SnS-type Janus monolayer Pb$_2$SeTe having Pb–Se atoms on the top face and Pb–Te atoms on the bottom face (geometry optimization started from a polar phase) was studied in LDA (remark: not checked against measurements; it has no polar well), where its VBM relative to the vacuum level above equals -4.456 eV and its vacuum-aligned CBM (top-side vacuum reference) equals -3.629 eV.
a bilayer of GaSe-type GaInS2 (S-Ga-In-S from the bottom) on HfSe2 in AbC BaaB stacking (stacking written from the bottom layer up, anion sites capitalized, lattice mismatch fully accommodated by strain) was studied in rev-vdW-DF2 with spin-orbit coupling (remark: not checked against measurements), where its E$_{VBM}$(Γ) − E$_{vac}$ (top side) equals -5.872 eV, its VBM weight on layer 1 from the bottom equals 100 %, its VBM weight on layer 2 from the bottom equals 0.00 %, its CB edge position (M point) vs. top vacuum level equals -5.575 eV, its projected weight of the lowest-energy conduction band state on layer 1 from the bottom equals 99 % and its projected weight of the lowest-energy conduction band state on layer 2 from the bottom equals 1 %.